Computed values

formula, symmetry, system, method, remark, transition level above the valence band top at a hydrostatic volume change of -1.5% (+3/+2) [eV], transition level above the valence band top at a hydrostatic volume change of +1.5% (+3/+2) [eV], transition level above the valence band top at -2% biaxial strain in the (001) plane (+3/+2) [eV], transition level above the valence band top at +2% biaxial strain in the (001) plane (+3/+2) [eV], transition level above the valence band top at -1% strain under uniaxial stress along [100] in the most favourable orientation (+3/+2) [eV], transition level above the valence band top at +1% strain under uniaxial stress along [100] in the most favourable orientation (+3/+2) [eV]
4H-SiC, "P6_3mc, hexagonal", "interstitial tantalum atom (Ta(i)), global-minimum configuration found for each charge state", hybrid DFT (HSE06), not checked against measurements, 1.082, 1.084, 1.028, 0.922, 1.022, 1.040